DFT results

[r2SCAN meta-GGA] Zr2CuAs (zirconium copper arsenide) (Amm2): states at the Fermi level per eV per atom of its element (Zr 4d) = 0.90, states at the Fermi level per eV per atom of its element (Cu 3d) = 0.15, states at the Fermi level per eV per atom of its element (As 4s) = 0.006, states at the Fermi level per eV per atom of its element (As 4p) = 0.046
[r2SCAN meta-GGA] Ag13Sb2 (silver antimonide) (P-1): states at the Fermi level per eV per atom of its element (Ag 4d) = 0.039, states at the Fermi level per eV per atom of its element (Sb 5s) = 0.088, states at the Fermi level per eV per atom of its element (Sb 5p) = 0.46
[r²SCAN+rVV10] KNaAsSe3 (Cmcm): states at the Fermi level per eV per atom of its element (As 4s) = 0.060, states at the Fermi level per eV per atom of its element (As 4p) = 0.079, states at the Fermi level per eV per atom of its element (Se 4p) = 0.089
[r2SCAN meta-GGA] CaTlH (calcium thallium hydride) (P4/nmm): states at the Fermi level per eV per atom of its element (Ca 3d) = 0.20, states at the Fermi level per eV per atom of its element (Tl 6s) = 0.047, states at the Fermi level per eV per atom of its element (Tl 6p) = 0.45, states at the Fermi level per eV per atom of its element (H 1s) = 0.017
[r2SCAN meta-GGA] Ca-Mg-Ir compound Ca4MgIr (C2/c): states at the Fermi level per eV per atom of its element (Ca 3d) = 0.46, states at the Fermi level per eV per atom of its element (Ir 5d) = 0.18
[r2SCAN meta-GGA] Cu2Zn3Al (Fddd): states at the Fermi level per eV per atom of its element (Cu 3d) = 0.094, states at the Fermi level per eV per atom of its element (Zn 3d) = 0.011, states at the Fermi level per eV per atom of its element (Al 3p) = 0.32
[r2SCAN meta-GGA] Y-Sc-Au-In compound YScAuIn (F-43m): states at the Fermi level per eV per atom of its element (Y 4d) = 0.66, states at the Fermi level per eV per atom of its element (Sc 3d) = 0.98, states at the Fermi level per eV per atom of its element (Au 5d) = 0.10, states at the Fermi level per eV per atom of its element (In 5s) = 0.022, states at the Fermi level per eV per atom of its element (In 5p) = 0.19
[r²SCAN+rVV10] NiMnSe2 (nickel manganese selenide) (P4/mmm): states at the Fermi level per eV per atom of its element (Ni 3d) = 0.20, states at the Fermi level per eV per atom of its element (Mn 3d) = 0.048, states at the Fermi level per eV per atom of its element (Se 4p) = 0.077
[r²SCAN+rVV10] Ag3ThBr2Cl6 (C2/m): states at the Fermi level per eV per atom of its element (Ag 4d) = 0.80, states at the Fermi level per eV per atom of its element (Th 6d) = 0.068, states at the Fermi level per eV per atom of its element (Th 5f) = 0.045, states at the Fermi level per eV per atom of its element (Br 4p) = 1.26, states at the Fermi level per eV per atom of its element (Cl 3p) = 0.21
[r2SCAN meta-GGA] Sr-Pd-In compound SrPdIn6 (P4/mmm): states at the Fermi level per eV per atom of its element (Sr 4d) = 0.28, states at the Fermi level per eV per atom of its element (Pd 4d) = 0.13, states at the Fermi level per eV per atom of its element (In 5s) = 0.064, states at the Fermi level per eV per atom of its element (In 5p) = 0.27
[r2SCAN meta-GGA] Fe-Rh-Pd compound Fe3Rh2Pd (P4/mmm): states at the Fermi level per eV per atom of its element (Fe 3d) = 0.85, states at the Fermi level per eV per atom of its element (Rh 4d) = 0.28, states at the Fermi level per eV per atom of its element (Pd 4d) = 0.25
[r2SCAN meta-GGA] Hf2Si (hafnium silicide) (P6_3/mmc): states at the Fermi level per eV per atom of its element (Hf 5d) = 0.31, states at the Fermi level per eV per atom of its element (Si 3p) = 0.065
[r2SCAN meta-GGA] ordered Ta0.2Nb0.8Ir (P4/mmm): states at the Fermi level per eV per atom of its element (Ta 5d) = 0.90, states at the Fermi level per eV per atom of its element (Nb 4d) = 0.91, states at the Fermi level per eV per atom of its element (Ir 5d) = 0.39
[r2SCAN meta-GGA] Sr-Mg-In compound SrMgIn4 (Immm): states at the Fermi level per eV per atom of its element (Sr 4d) = 0.42, states at the Fermi level per eV per atom of its element (In 5s) = 0.051, states at the Fermi level per eV per atom of its element (In 5p) = 0.32
[r2SCAN meta-GGA] CuPu3S6 (copper plutonium sulfide) (Cmc2_1): states at the Fermi level per eV per atom of its element (Cu 3d) = 0.091, states at the Fermi level per eV per atom of its element (Pu 6d) = 0.055, states at the Fermi level per eV per atom of its element (Pu 5f) = 2.55, states at the Fermi level per eV per atom of its element (S 3p) = 0.060
[r2SCAN meta-GGA] LaFe2SiB (I4mm): states at the Fermi level per eV per atom of its element (La 5d) = 0.88, states at the Fermi level per eV per atom of its element (La 4f) = 0.076, states at the Fermi level per eV per atom of its element (Fe 3d) = 0.62, states at the Fermi level per eV per atom of its element (Si 3p) = 0.20, states at the Fermi level per eV per atom of its element (B 2p) = 0.11
[r2SCAN meta-GGA] Mg-Zn-Sn compound Mg3ZnSn3 (Cmmm): states at the Fermi level per eV per atom of its element (Zn 3d) = 0.007, states at the Fermi level per eV per atom of its element (Sn 5s) = 0.057, states at the Fermi level per eV per atom of its element (Sn 5p) = 0.47
[r2SCAN meta-GGA] CaPd2Ge (calcium palladium germanide) (Cmcm): states at the Fermi level per eV per atom of its element (Ca 3d) = 0.32, states at the Fermi level per eV per atom of its element (Pd 4d) = 0.19, states at the Fermi level per eV per atom of its element (Ge 4s) = 0.061, states at the Fermi level per eV per atom of its element (Ge 4p) = 0.45
[r²SCAN+rVV10] NiCoMnSe3 (nickel cobalt manganese selenide) (P2_1/m): states at the Fermi level per eV per atom of its element (Ni 3d) = 0.51, states at the Fermi level per eV per atom of its element (Co 3d) = 0.68, states at the Fermi level per eV per atom of its element (Mn 3d) = 0.14, states at the Fermi level per eV per atom of its element (Se 4p) = 0.26
[r2SCAN meta-GGA] Fe-Zn compound Fe4Zn5 (I4/mmm): states at the Fermi level per eV per atom of its element (Fe 3d) = 0.54, states at the Fermi level per eV per atom of its element (Zn 3d) = 0.009
[r2SCAN meta-GGA] LaSc2Rh (P4/mmm): states at the Fermi level per eV per atom of its element (La 5d) = 1.49, states at the Fermi level per eV per atom of its element (La 4f) = 0.20, states at the Fermi level per eV per atom of its element (Sc 3d) = 0.79, states at the Fermi level per eV per atom of its element (Rh 4d) = 0.49
[r²SCAN+rVV10] Sr6Si2ON (Fm-3m): states at the Fermi level per eV per atom of its element (Sr 4d) = 0.33, states at the Fermi level per eV per atom of its element (Si 3p) = 1.61, states at the Fermi level per eV per atom of its element (O 2p) = 0.017, states at the Fermi level per eV per atom of its element (N 2p) = 0.057
[r2SCAN meta-GGA] Cr-Ru compound CrRu3 (Imm2): states at the Fermi level per eV per atom of its element (Cr 3d) = 0.80, states at the Fermi level per eV per atom of its element (Ru 4d) = 0.70
[r2SCAN meta-GGA] Ca3Al3P (calcium aluminum phosphide) (P2_1/m): states at the Fermi level per eV per atom of its element (Ca 3d) = 0.19, states at the Fermi level per eV per atom of its element (Al 3p) = 0.38, states at the Fermi level per eV per atom of its element (P 3p) = 0.099